Calculated properties

cobalt(II) selenide, nanosheet, parallel-stacked bilayer with Se in the hollow position by DFT-LDA -> work function 4.3 eV
tantalum diselenide, nanosheet, bilayer, parallel stacking, Se over Se by HSE06+D3(BJ) -> work function 4.8 eV
Ge1 Sn1 Te2, nanosheet, bilayer, twist angle 180°, Sn above subsurface Te by GGA-PBEsol (remark: doubtful) -> work function 4.8 eV
Co2AsTe2, sheet, two layers, parallel, Te over Te by r²SCAN+D3(BJ) -> work function 4.7 eV
In1 Sb2 Se1, nanosheet, parallel-stacked bilayer, Sb on top of Se by mBEEF (remark: doubtful) -> work function 5.6 eV
ferrous chloride, nanosheet, bilayer, parallel stacking, Cl over Cl by DFT-LDA -> work function 5.7 eV
Ga1 In1 S1 Se2, nanosheet, bilayer, parallel stacking, Se over Se by DFT-LDA (remark: doubtful: the k-mesh, or the interpolation on it, may be too coarse) -> work function 4.5 eV
Ge1 Sb2 Se4, nanosheet, bilayer, 180° twist, Se on top of Ge by rev-vdW-DF2 (remark: doubtful: the k-mesh, or the interpolation on it, may be too coarse) -> work function 5.8 eV
nickel(II) telluride, nanosheet, bilayer, 180° twist, Te above subsurface Te by rVV10 (remark: doubtful) -> work function 4.7 eV
P1 Se2 Ti2, nanosheet, parallel-stacked bilayer, Se on top of P by DFT-LDA -> work function 5.6 eV
TaS2, sheet, two layers, parallel, S over S by DFT-LDA -> work function 6.3 eV
Bi1 Hf1 Te1, nanosheet, parallel-stacked bilayer, Te on top of Hf by N12-SX (remark: doubtful) -> work function 4.5 eV
Mn2Ga2Se5, sheet by r²SCAN+rVV10 (remark: not the ground state) -> work function 4.1 eV
Hg1 Se2 Sn1, nanosheet, parallel-stacked bilayer, Se on top of Sn by DFT-LDA (remark: doubtful) -> work function 4.4 eV
As1 Ni2 Se2, nanosheet, bilayer, 180° twist, Se on top of As by rev-vdW-DF2 -> work function 5.4 eV